| Formula | Symmetry | Case | Theory | Remark | Result |
|---|---|---|---|---|---|
| Cd5S3SeTe | Imm2 | - | PET-MAD-S 1.6 (machine-learned potential) | - | bulk modulus B 52 GPa |
| V6PtNi | Pm-3 | - | PET-OMat-S (machine-learned potential) | without LO-TO splitting | highest Γ-point phonon frequency 334 cm^-1 |
| TaTi2SiC4 | P3m1 | -1.6% uniaxial deformation along [0001] | MACE-MPA-0 (machine-learned potential) | - | volume per atom 12.7 A^3/atom |
| RuRhInSn | F-43m | - | optB88-vdW | - | frequency of the lowest Γ-point optical mode (negative values denote imaginary frequencies) 127.9 cm^-1 |
| BaSr2Te3 | P-3m1 | - | r2SCAN+D3(BJ) | - | formation energy from the elements -2.08 eV atom⁻¹ |
| In6P4SbAs | Cm | - | SCAN | doubtful: it includes the strain energy of another functional's geometry | formation energy from the elements -0.27 eV atom⁻¹ |
| LaPdHgGa2 | I-4m2 | - | hybrid DFT (HSE06) | - | frequency of the lowest Γ-point optical mode (negative values denote imaginary frequencies) 42.41 cm^-1 |
| Ni5Au | P4/mmm | - | optB88-vdW | - | formation energy from the elements 0.08 eV atom⁻¹ |